Relaxed structures from a DFT study of the Sb vacancy at the Al core of the 30° Shockley partial in AlSb (F-43m)

They can include metastable forms and reference structures, such as a clean host or a free molecule. Learned potentials proposed many of the starting structures, and made any amorphous part.

The defect in the dipole's cell (Al288Sb287, charge +1), relaxed in r2SCAN:
575
Lattice="23.3494 -21.4254 1.0394 22.1577 21.4254 -0.9375 0 0 17.4789" pbc="T T T"
Sb 13.611 10.242 -0.39
Al 16.154 11.127 -0.26
Al 31.294 11.152 -0.346
Sb 18.734 6.684 -0.205
Sb 26.317 6.673 -0.175
Al 21.263 7.565 -0.172
Al 28.829 7.563 -0.243
Sb 21.23 10.239 -0.191
Sb 28.793 10.233 -0.249
Al 23.756 11.124 -0.189
Sb 16.179 13.81 -0.239
Sb 23.753 13.799 -0.155
Al 18.72 14.698 -0.163
Al 26.272 14.689 -0.189
Sb 23.888 3.107 -0.078
Al 18.808 4.012 -0.13
Al 26.399 4.003 -0.112
Sb 18.781 17.374 -0.081
Sb 26.294 17.364 -0.108
Al 21.321 18.28 -0.051
Sb 14.126 -0.487 0.14
Sb 21.531 -0.446 0.078
Al 24.05 0.438 0.068
Al 16.584 0.456 0.056
Sb 26.804 -3.979 0.246
Al 21.667 -3.116 0.197
Sb 29.471 -0.362 0.154
Al 14.148 -3.168 0.299
Al 29.331 -3.037 0.268
Al 32.17 0.58 0.272
Sb 31.908 -7.568 0.437
Sb 34.478 -3.879 0.414
Al 11.688 -6.862 0.49
Sb 11.716 -4.233 0.502
Sb 9.137 -7.621 0.63
Al 34.434 -6.629 0.552
Al 6.64 -3.153 0.762
Al 37.035 -3.01 0.895
Sb 6.686 -0.46 0.924
Al 4.233 0.481 1.034
Sb 44.86 -0.464 1.152
Al 42.356 0.444 1.208
Sb 36.886 -0.342 1.281
Sb 4.599 3.137 1.312
Al 7.17 4.002 1.392
Sb 7.232 6.682 1.497
Al 37.548 4.042 1.577
Sb 37.595 6.715 1.629
Al 9.785 7.532 1.709
Sb 12.442 3.07 1.829
Sb 35.022 3.214 1.773
Al 32.583 7.649 1.779
Sb 32.567 10.303 1.818
Al 12.342 11.152 1.772
Al 30.158 4.016 1.948
Sb 14.913 6.677 1.876
Sb 30.1 6.69 1.936
Sb 17.429 10.245 1.939
Al 27.532 11.117 1.946
Sb 10.433 -0.668 1.991
Al 14.972 4 1.96
Sb 22.53 6.674 2.022
Al 17.449 7.567 1.966
Al 25.05 7.56 2.008
Sb 25.014 10.232 1.993
Al 19.963 11.129 1.992
Sb 19.975 13.806 2.025
Sb 27.521 13.787 1.979
Al 22.504 14.697 2.041
Sb 20.087 3.116 2.078
Sb 27.666 3.11 2.078
Al 22.608 4.002 2.09
Sb 22.552 17.373 2.128
Al 25.077 18.279 2.106
Sb 25.378 -0.448 2.243
Al 27.904 0.443 2.173
Al 34.296 0.618 2.158
Al 22.909 -17.391 2.342
Sb 17.751 -0.447 2.3
Al 12.822 0.444 2.256
Al 20.262 0.449 2.256
Sb 20.389 -18.302 2.371
Sb 22.985 -14.714 2.431
Al 25.514 -13.823 2.448
Sb 22.954 -4.009 2.388
Al 17.89 -3.119 2.409
Al 25.476 -3.118 2.397
Al 17.953 -13.818 2.486
Sb 17.973 -11.143 2.521
Sb 25.548 -11.142 2.485
Al 20.491 -10.251 2.478
Al 28.083 -10.261 2.539
Sb 20.48 -7.574 2.466
Sb 28.083 -7.573 2.518
Al 15.428 -6.7 2.545
Al 23.001 -6.684 2.455
Sb 15.387 -4.026 2.499
Sb 30.57 -3.989 2.523
Al 30.624 -6.71 2.609
Al 10.4 -3.283 2.614
Sb 33.163 -11.194 2.702
Al 12.94 -10.277 2.66
Sb 12.926 -7.616 2.702
Al 33.184 -3.591 2.667
Sb 35.715 -7.57 2.76
Al 7.873 -6.753 2.832
Sb 7.884 -4.09 2.897
Al 38.263 -6.7 2.97
Sb 38.316 -4.016 3.038
Al 8.152 0.453 2.995
Al 40.875 -3.136 3.145
Sb 3.056 -0.463 3.227
Sb 41.013 -0.457 3.334
Al 0.558 0.453 3.283
Al 38.489 0.428 3.365
Sb 8.497 3.078 3.561
Sb 38.786 3.102 3.71
Al 36.37 7.621 3.833
Al 11.078 3.902 3.947
Sb 11.073 6.606 3.924
Al 33.882 4.227 3.952
Sb 33.827 6.852 3.968
Al 13.61 7.542 4.038
Sb 13.611 10.239 3.984
Al 31.309 11.147 4.028
Sb 31.438 3.152 4.146
Al 28.833 7.572 4.123
Sb 28.799 10.243 4.121
Al 16.149 11.136 4.111
Sb 16.167 13.825 4.133
Sb 16.263 3.111 4.186
Al 18.799 4 4.244
Sb 18.727 6.675 4.167
Sb 26.322 6.674 4.191
Al 21.257 7.561 4.2
Sb 21.23 10.237 4.179
Al 23.756 11.126 4.182
Sb 23.764 13.803 4.215
Al 18.709 14.704 4.208
Al 26.286 14.696 4.181
Sb 23.885 3.11 4.285
Al 26.392 4.002 4.251
Sb 18.758 17.383 4.297
Sb 26.336 17.376 4.26
Al 21.296 18.282 4.321
Sb 21.569 -0.45 4.428
Sb 29.105 -0.474 4.418
Al 24.078 0.442 4.408
Sb 24.149 -18.295 4.523
Al 26.689 -17.394 4.544
Al 16.422 0.448 4.452
Al 19.133 -17.399 4.566
Sb 26.769 -14.717 4.637
Al 21.72 -13.824 4.622
Sb 19.165 -4.015 4.589
Sb 26.748 -4.019 4.61
Al 21.676 -3.122 4.561
Sb 13.889 -0.469 4.566
Sb 19.2 -14.721 4.654
Al 29.31 -13.84 4.712
Sb 29.349 -11.157 4.739
Sb 21.747 -11.146 4.661
Al 16.724 -10.251 4.717
Al 24.273 -10.257 4.666
Sb 16.705 -7.582 4.713
Sb 24.265 -7.579 4.65
Al 19.217 -6.688 4.652
Al 26.794 -6.698 4.691
Al 14.105 -3.139 4.673
Al 29.276 -3.139 4.705
Al 31.524 0.547 4.693
Sb 14.217 -11.152 4.811
Sb 31.908 -7.591 4.823
Al 31.892 -10.288 4.865
Al 11.628 -6.691 4.87
Al 34.456 -6.721 4.947
Sb 11.594 -3.993 4.887
Sb 34.527 -4.005 4.927
Al 34.812 0.665 4.915
Sb 9.131 -7.611 5.003
Al 6.705 -3.158 5.129
Al 37.099 -3.079 5.23
Sb 6.962 -0.474 5.236
Al 4.428 0.45 5.365
Sb 44.751 -0.458 5.527
Sb 37.203 -0.415 5.546
Al 42.236 0.45 5.577
Sb 4.628 3.122 5.671
Al 7.188 3.993 5.742
Al 37.558 4.052 5.902
Sb 7.241 6.675 5.855
Sb 35.07 3.139 6.029
Sb 37.603 6.72 5.996
Al 9.79 7.53 6.073
Sb 12.403 3.044 6.223
Al 32.584 7.632 6.194
Sb 32.567 10.289 6.202
Al 12.346 11.136 6.154
Al 14.952 3.975 6.34
Sb 14.901 6.659 6.253
Sb 30.094 6.681 6.299
Al 17.44 7.556 6.336
Sb 17.425 10.238 6.304
Al 27.53 11.111 6.318
Sb 20.093 3.114 6.446
Sb 27.647 3.1 6.444
Al 30.14 4.005 6.357
Sb 22.533 6.671 6.391
Al 25.052 7.555 6.377
Sb 25.013 10.228 6.363
Al 19.96 11.125 6.36
Sb 19.975 13.804 6.387
Sb 27.515 13.781 6.356
Al 22.504 14.698 6.405
Al 22.613 3.999 6.461
Sb 22.556 17.376 6.483
Al 25.081 18.285 6.458
Sb 17.78 -0.454 6.603
Sb 25.308 -0.466 6.624
Al 20.283 0.446 6.589
Al 27.812 0.433 6.612
Sb 20.358 -18.303 6.741
Al 22.887 -17.397 6.714
Sb 33.006 -0.434 6.66
Sb 22.97 -14.721 6.8
Al 25.499 -13.827 6.819
Sb 20.47 -7.58 6.842
Al 22.99 -6.694 6.83
Sb 15.388 -4.036 6.839
Sb 22.935 -4.019 6.763
Al 17.89 -3.126 6.762
Al 25.455 -3.136 6.778
Al 12.676 0.426 6.811
Al 17.957 -13.817 6.853
Sb 17.97 -11.143 6.895
Sb 25.536 -11.15 6.855
Al 20.488 -10.255 6.852
Al 28.07 -10.272 6.913
Sb 28.071 -7.592 6.889
Al 15.432 -6.71 6.899
Sb 30.572 -4.033 6.904
Al 12.937 -10.289 6.996
Sb 12.928 -7.628 6.996
Al 30.605 -6.716 6.984
Al 33.085 -3.103 6.977
Sb 33.164 -11.199 7.074
Sb 35.723 -7.594 7.165
Al 7.868 -6.764 7.213
Al 10.376 -3.278 7.191
Sb 7.863 -4.104 7.305
Al 38.259 -6.689 7.354
Sb 38.297 -4 7.452
Al 40.855 -3.124 7.53
Sb 3.089 -0.454 7.512
Al 0.583 0.456 7.583
Al 7.997 0.481 7.551
Sb 10.371 -0.661 7.809
Sb 40.939 -0.441 7.751
Al 38.409 0.495 7.842
Sb 8.458 3.108 7.953
Sb 38.743 3.152 8.09
Al 36.358 7.611 8.203
Al 11.054 3.917 8.33
Al 33.868 4.013 8.282
Sb 11.063 6.616 8.299
Sb 33.858 6.694 8.321
Al 13.605 7.54 8.413
Sb 13.614 10.234 8.363
Al 31.296 11.141 8.398
Sb 31.385 3.127 8.543
Sb 18.734 6.683 8.536
Al 28.829 7.55 8.5
Sb 21.229 10.238 8.549
Sb 28.794 10.223 8.489
Al 16.153 11.131 8.478
Sb 16.177 13.817 8.5
Sb 16.287 3.111 8.555
Al 18.812 4.009 8.613
Al 26.394 3.992 8.637
Sb 26.316 6.664 8.563
Al 21.264 7.563 8.571
Al 23.754 11.123 8.553
Sb 23.75 13.799 8.585
Al 18.717 14.703 8.573
Al 26.269 14.689 8.551
Sb 26.291 17.365 8.632
Al 31.569 0.473 8.744
Sb 23.883 3.102 8.66
Sb 18.777 17.381 8.655
Al 21.316 18.286 8.684
Sb 21.52 -0.453 8.812
Sb 29.085 -0.469 8.801
Al 24.035 0.433 8.803
Al 16.592 0.455 8.801
Sb 24.155 -18.296 8.879
Al 19.114 -17.398 8.941
Al 26.696 -17.397 8.898
Al 21.658 -3.125 8.936
Sb 14.131 -0.488 8.883
Sb 19.195 -14.721 9.026
Sb 26.772 -14.721 8.996
Al 21.716 -13.828 8.994
Sb 21.746 -11.15 9.032
Al 24.269 -10.263 9.038
Sb 24.26 -7.586 9.021
Al 19.2 -6.689 9.025
Sb 19.143 -4.014 8.962
Sb 26.736 -4.029 8.983
Al 14.151 -3.17 9.039
Al 29.258 -3.135 9.046
Al 29.316 -13.85 9.075
Sb 29.352 -11.164 9.106
Al 16.707 -10.257 9.089
Sb 16.684 -7.583 9.087
Al 26.787 -6.704 9.059
Sb 14.19 -11.143 9.181
Al 31.892 -10.28 9.235
Sb 31.907 -7.585 9.191
Al 11.689 -6.866 9.231
Sb 11.717 -4.236 9.243
Sb 34.463 -3.935 9.206
Al 34.436 -6.64 9.298
Sb 9.138 -7.63 9.372
Al 6.637 -3.151 9.503
Al 37.024 -3.059 9.641
Sb 6.68 -0.458 9.661
Al 4.224 0.481 9.768
Sb 44.842 -0.456 9.868
Al 42.332 0.452 9.908
Sb 37.163 -0.397 10.053
Sb 4.595 3.137 10.051
Al 7.167 4.003 10.132
Sb 7.23 6.682 10.238
Al 37.562 4.084 10.324
Sb 37.614 6.744 10.373
Sb 35.058 3.254 10.51
Al 9.783 7.534 10.45
Al 32.597 7.606 10.516
Al 12.339 11.16 10.518
Sb 12.443 3.069 10.57
Sb 14.914 6.677 10.621
Sb 32.574 10.27 10.551
Sb 10.432 -0.668 10.733
Al 14.974 3.999 10.702
Sb 30.1 6.681 10.676
Al 17.45 7.569 10.706
Sb 17.427 10.248 10.678
Sb 25.015 10.225 10.732
Al 19.962 11.132 10.731
Al 27.532 11.112 10.683
Sb 27.52 13.785 10.716
Sb 20.093 3.112 10.822
Sb 27.663 3.103 10.826
Al 22.616 3.994 10.839
Al 30.161 4.009 10.755
Sb 22.535 6.668 10.764
Al 25.056 7.551 10.753
Sb 19.97 13.811 10.763
Al 22.5 14.702 10.78
Al 25.071 18.282 10.844
Sb 22.546 17.379 10.866
Sb 25.321 -0.462 10.999
Sb 32.74 -0.459 10.954
Sb 17.766 -0.448 11.045
Al 12.823 0.442 10.997
Al 20.282 0.445 11.01
Al 27.825 0.435 10.988
Sb 20.371 -18.299 11.101
Al 22.897 -17.397 11.076
Sb 22.935 -4.017 11.131
Al 25.454 -3.133 11.149
Sb 22.978 -14.721 11.168
Al 17.967 -13.804 11.228
Al 25.507 -13.832 11.186
Sb 25.538 -11.154 11.224
Al 20.492 -10.249 11.219
Sb 20.473 -7.576 11.207
Al 22.992 -6.69 11.198
Sb 15.389 -4.029 11.239
Al 17.893 -3.122 11.151
Sb 17.975 -11.134 11.262
Al 28.071 -10.273 11.279
Sb 28.067 -7.594 11.256
Al 15.428 -6.705 11.285
Al 30.597 -6.704 11.345
Sb 30.565 -4.026 11.257
Al 33.084 -3.088 11.316
Sb 33.162 -11.193 11.445
Al 12.939 -10.288 11.4
Sb 12.927 -7.625 11.44
Al 10.4 -3.284 11.353
Al 35.062 0.73 11.36
Sb 35.713 -7.567 11.509
Al 7.872 -6.753 11.569
Sb 7.883 -4.09 11.635
Al 38.261 -6.703 11.717
Al 8.148 0.454 11.733
Sb 38.317 -4.024 11.795
Al 40.878 -3.141 11.891
Sb 3.043 -0.459 11.96
Al 0.54 0.457 12.014
Sb 41.136 -0.472 12.1
Al 38.65 0.414 12.178
Sb 8.496 3.078 12.301
Sb 38.789 3.109 12.457
Al 36.371 7.619 12.581
Al 11.076 3.903 12.686
Al 33.878 4.187 12.72
Sb 11.072 6.608 12.665
Sb 33.834 6.824 12.715
Sb 13.608 10.247 12.729
Al 13.607 7.548 12.781
Al 31.313 11.142 12.754
Sb 16.266 3.11 12.927
Sb 31.44 3.117 12.919
Sb 18.729 6.675 12.905
Sb 26.331 6.666 12.936
Al 21.26 7.56 12.939
Al 28.84 7.571 12.869
Sb 21.231 10.237 12.916
Sb 28.801 10.242 12.858
Al 16.149 11.137 12.853
Al 23.757 11.126 12.919
Sb 16.165 13.823 12.88
Al 26.285 14.697 12.918
Sb 23.898 3.105 13.037
Al 18.802 4 12.985
Al 26.409 3.991 13.014
Sb 23.762 13.804 12.951
Al 18.707 14.702 12.953
Sb 18.757 17.379 13.045
Sb 26.334 17.377 12.997
Al 21.295 18.282 13.066
Sb 29.061 -0.455 13.218
Sb 21.594 -0.447 13.194
Al 16.427 0.447 13.193
Al 24.113 0.44 13.205
Al 31.552 0.434 13.177
Sb 24.141 -18.293 13.259
Al 19.132 -17.396 13.311
Al 26.683 -17.392 13.282
Sb 19.169 -4.012 13.334
Al 21.682 -3.119 13.313
Sb 13.893 -0.469 13.304
Sb 19.209 -14.717 13.395
Sb 26.768 -14.715 13.376
Al 21.726 -13.823 13.363
Sb 21.749 -11.144 13.401
Al 24.273 -10.257 13.405
Sb 24.262 -7.58 13.391
Al 19.22 -6.685 13.396
Al 26.789 -6.697 13.425
Sb 26.74 -4.023 13.353
Al 14.106 -3.139 13.412
Al 29.26 -3.12 13.401
Al 29.31 -13.834 13.452
Sb 29.353 -11.15 13.477
Al 16.726 -10.248 13.46
Sb 16.707 -7.579 13.455
Sb 31.914 -7.568 13.55
Sb 14.22 -11.152 13.553
Al 31.893 -10.265 13.602
Al 11.63 -6.692 13.606
Sb 11.595 -3.995 13.625
Sb 34.48 -3.91 13.556
Sb 9.133 -7.615 13.735
Al 34.441 -6.616 13.652
Al 6.702 -3.156 13.866
Al 37.065 -3.095 13.982
Sb 6.954 -0.472 13.972
Al 35.132 0.723 13.975
Al 4.418 0.452 14.101
Sb 44.782 -0.46 14.288
Sb 37.448 -0.474 14.391
Al 42.278 0.45 14.361
Sb 4.625 3.124 14.409
Al 7.186 3.996 14.48
Sb 7.241 6.679 14.594
Al 37.601 4.09 14.668
Sb 37.634 6.751 14.743
Al 9.79 7.538 14.812
Sb 35.114 3.252 14.859
Al 32.581 7.654 14.918
Sb 32.568 10.307 14.936
Al 12.337 11.17 14.888
Sb 12.402 3.044 14.961
Sb 14.901 6.659 14.99
Sb 30.101 6.691 15.048
Sb 17.426 10.236 15.044
Al 14.95 3.975 15.078
Al 30.175 4.017 15.087
Sb 22.535 6.673 15.13
Al 17.441 7.556 15.074
Al 25.055 7.557 15.115
Sb 25.014 10.23 15.1
Al 19.962 11.123 15.098
Al 27.532 11.113 15.054
Sb 19.977 13.801 15.128
Sb 27.515 13.783 15.092
Al 22.506 14.696 15.144
Sb 20.095 3.116 15.187
Sb 27.684 3.104 15.207
Al 22.616 4.001 15.203
Sb 22.559 17.373 15.225
Al 25.083 18.284 15.199
Sb 17.782 -0.452 15.345
Sb 33.028 -0.333 15.325
Al 20.286 0.448 15.337
Sb 25.41 -0.438 15.426
Sb 20.363 -18.297 15.487
Al 22.891 -17.392 15.457
Sb 22.976 -14.715 15.543
Sb 22.959 -4.002 15.511
Al 17.893 -3.123 15.505
Al 25.483 -3.112 15.528
Al 12.673 0.426 15.546
Al 27.957 0.445 15.466
Al 17.982 -13.795 15.596
Al 25.505 -13.818 15.56
Sb 17.986 -11.124 15.638
Sb 25.544 -11.14 15.594
Al 28.078 -10.256 15.65
Al 20.502 -10.239 15.593
Sb 20.484 -7.565 15.585
Sb 28.086 -7.572 15.623
Al 15.434 -6.705 15.64
Al 23.005 -6.677 15.573
Sb 15.39 -4.032 15.579
Sb 30.598 -3.989 15.608
Al 33.099 -2.993 15.63
Al 12.941 -10.281 15.735
Sb 12.931 -7.621 15.735
Al 30.617 -6.674 15.702
Sb 33.164 -11.187 15.809
Sb 35.707 -7.548 15.874
Al 7.869 -6.764 15.945
Al 10.375 -3.278 15.927
Sb 7.863 -4.104 16.04
Al 38.256 -6.689 16.103
Sb 38.291 -4.007 16.197
Al 40.853 -3.128 16.279
Sb 3.1 -0.455 16.259
Al 0.598 0.456 16.342
Al 7.994 0.481 16.288
Sb 10.369 -0.661 16.544
Sb 40.993 -0.452 16.549
Al 38.461 0.457 16.686
Sb 8.458 3.109 16.69
Sb 38.769 3.13 16.844
Al 36.378 7.644 16.942
Sb 11.063 6.617 17.035
Al 11.053 3.917 17.067
Al 33.873 4.144 17.065
Sb 33.864 6.795 17.067
Al 13.604 7.545 17.147
Sb 16.284 3.112 17.292
Sb 31.44 3.142 17.265
Sb 24.161 -18.293 17.622
Al 26.7 -17.393 17.639
Al 19.129 -17.397 17.695
Sb 26.776 -14.715 17.737
Al 21.725 -13.818 17.737
Sb 19.152 -4.006 17.703
Sb 19.205 -14.717 17.77
Al 29.319 -13.843 17.815
Sb 29.356 -11.155 17.843
Sb 21.76 -11.138 17.772
Al 16.719 -10.24 17.829
Al 24.284 -10.242 17.777
Sb 16.693 -7.569 17.828
Sb 24.29 -7.56 17.761
Al 19.208 -6.679 17.765
Al 26.82 -6.664 17.791
Sb 14.202 -11.116 17.922
Al 31.895 -10.272 17.971
